According to r²SCAN+rVV10, a neutral Ba vacancy (next to 5 Br and 1 Ge) in Ba<sub>4</sub>GeBr<sub>4</sub> in C2/m (27-atom cell, from the pure elements) (remark: doubtful: it includes the strain energy of another functional's geometry) has a defect formation enthalpy ΔH<sub>f</sub> of 2.64 eV.
At the PET-OMat-S (machine-learned potential) level, Mo3Cr in P4/mmm shows a B<sub>0</sub> of 238 GPa.
At the r²SCAN+rVV10 level, Sb replacing Sn in Ag<sub>2</sub>FeSnSe<sub>4</sub> in Pmn2<sub>1</sub> (1 in 4) (remark: doubtful: it includes the strain energy of another functional's geometry) shows a substitution energy E<sub>sub</sub> of 1.12 eV.
According to DFT (r2SCAN), P replacing Te (next to 6 Sn) in PbSnSeTe in R-3m (1 in 8) (remark: doubtful: the cells may differ in a second way, such as a distortion that only some of them made, so their differences needn't come from the stated change) has a length of lattice vector a of 4.431 angstrom, a lattice constant c of 43.15 angstrom, a doped-site bond distance d<sub>avg</sub>, averaged over the 6 nearest neighbours of 2.936 angstrom and a ΔV<sub>atom</sub>/V<sub>atom</sub> of -1.506 %.
At the PET-MAD-S 1.6 (machine-learned potential) level, TaW<sub>6</sub> in R-3 (remark: without LO-TO splitting) shows a top zone-centre optical mode of 182 cm-1.
According to DFT (PBEsol), the neutral O interstitial in Ti<sub>3</sub>Sb in I4/mmm (36-atom cell) has a DOS within ~0.4 eV of E<sub>F</sub> of 1.200 states/eV per atom, a total magnetic moment per cell of 0.001 μ_B and a maximum spin magnetic moment on a single atom of 0.000 μ_B.
According to DFT (PBEsol), a (110) film of MgY2Sc (about 7 Å thick, with Al for the outermost Mg) has a mean nearest-neighbour (NN) spacing of 3.124 angstrom, a height difference Δz between the highest and lowest atoms of 4.932 angstrom and a distance from a substituent to the closest unsubstituted atom of the slab of 3.091 angstrom.
At the DFT (PBEsol) level, SnSi<sub>2</sub>O<sub>6</sub> in C222 (remark: doubtful: the cell and its end members may not have kept one structure) shows a ΔH<sub>mix</sub> relative to SiO<sub>2</sub> (P6222) and SnO<sub>2</sub> (P6222) of 2.940 meV atom⁻¹.
At the hybrid DFT (HSE06) level, a (110) film of InP (about 10 Å thick, with As for the outermost P) shows an electron affinity χ of 3.86 eV.
According to DFT (PBEsol), LaNi<sub>2</sub>In in P6<sub>3</sub>/mmc has a DOS within ~0.4 eV of E<sub>F</sub> of 0.700 states/eV per atom.
At the TASK level, the (11-20) surface of CdAlAsSe in R3m (8.2 Å film) shows an electron affinity χ of 3.02 eV.
At the hybrid DFT (HSE06) level, Sr substituting for Fr in Fr2Pd3Te4 in Fmmm (1 in 8) (remark: doubtful: it includes the strain energy of another functional's geometry) shows a substitution energy E<sub>sub</sub> of 0.45 eV.
At the BLYP level, A15 Ta3Au in Pm-3n shows a DOS within ~0.4 eV of E<sub>F</sub> of 1.126 states/eV per atom.
At the MACE-MPA-0+D3(BJ) (machine-learned potential) level, BiSbTe2O7 in C2 shows a V/N of 15.8 A^3/atom.
According to vdW-DF3-opt2, the (100) surface of In<sub>10</sub>Sn<sub>4</sub>Bi in I4/m (11.2 Å film) has a work function Φ of 4.24 eV.
According to TASK, a two-dimensional structure of Nb<sub>2</sub>Sn<sub>3</sub>S<sub>10</sub> in C2/m (2 layers) has an electron affinity χ of 5.54 eV.
At the DFT (PBEsol) level, Li replacing Cd in cadmium selenide in Fm-3m (1 in 16) shows a DOS within ~0.4 eV of E<sub>F</sub> of 0.409 states/eV per atom.
At the hybrid DFT (HSE06) level, Sb replacing In in D019 Ni<sub>3</sub>In (1 in 6) shows a DOS within ~0.4 eV of E<sub>F</sub> of 0.342 states/eV per atom, a DOS spin polarization near E<sub>F</sub> of -28.91 % and a maximum spin magnetic moment on a single atom of 0.620 μ_B.
According to hybrid DFT (HSE06), the (10-10) surface of La<sub>2</sub>Pd<sub>6</sub>Al in P-3m1 (5.0 Å film) has a work function Φ of 3.57 eV.
At the DFT (PBEsol) level, Ti replacing vanadium in gallium vanadate in Cmcm (1 in 6) shows a total magnetic moment per cell of 0.958 μ_B and a maximum spin magnetic moment on a single atom of 0.181 μ_B.
At the r²SCAN+rVV10 level, Ni<sub>4</sub>GeSi in P4mm shows a DOS within ~0.4 eV of E<sub>F</sub> of 0.292 states/eV per atom.
At the hybrid DFT (HSE06) level, the (110) surface of Hf<sub>2</sub>TaNi in P4/mmm (13.2 Å film) shows a calculated E<sub>g</sub> of 0.00 eV.
According to PBEsol+DMFT, In replacing Sb (site 2 of 3) in La<sub>2</sub>MnPd<sub>3</sub>Sb<sub>4</sub> in C222 (1 in 12) (remark: not the ground state) has a largest persistent d-electron local moment in the paramagnet of 3.501 μ_B and an instantaneous d-shell moment (maximum over sites) of 3.636 μ_B.
At the HSE06+D3 level, In<sub>2</sub>Se<sub>5</sub> in Cc shows a calculated E<sub>g</sub> of 1.98 eV.
At the DFT (r2SCAN) level, Ga substituting for In in Ge2BiInTe5 in P3m1 (1 in 4) shows a DOS within ~0.4 eV of E<sub>F</sub> of 0.253 states/eV per atom.
At the HSEsol level, a neutral Cu vacancy in Zr<sub>4</sub>NiCu in P4/mcc (24-atom cell) shows a DOS within ~0.4 eV of E<sub>F</sub> of 0.867 states/eV per atom.
At the v2-sregTM level, Pt<sub>3</sub>In<sub>2</sub> in P6<sub>3</sub>/mmc (remark: doubtful) shows a DOS within ~0.4 eV of E<sub>F</sub> of 0.224 states/eV per atom.
At the PET-OMat-S (machine-learned potential) level, Sr<sub>7</sub>CaNi<sub>2</sub>S<sub>12</sub> in R32 shows a B<sub>0</sub> of 47 GPa.
According to PBEsol+DMFT, CrBO<sub>4</sub> in I-4 has a calculated E<sub>g</sub> of 0.00 eV.
According to hybrid DFT (HSE06), the (010) surface of Sr<sub>2</sub>ZrSnO<sub>6</sub> in P2<sub>1</sub>/c (8.7 Å film) has a calculated minimum vertical band gap of 4.147 eV.
At the EAM (force field) level, Au<sub>2</sub>Al in Fm-3m shows a V/N of 18.7 A^3/atom.
At the HSEsol level, Zn replacing Tl (site 2 of 2) in NaTl<sub>3</sub>Cu<sub>4</sub>Te<sub>2</sub>O<sub>12</sub> in C2/m (1 in 6) (remark: not the ground state) shows a calculated widest DOS gap near the Fermi level E<sub>F</sub> of 2.442 eV, a calculated HOMO-LUMO energy gap ΔE<sub>HL</sub> of 0.041 eV, a total magnetic moment per cell of 7 μ_B and a maximum spin magnetic moment on a single atom of 0.721 μ_B.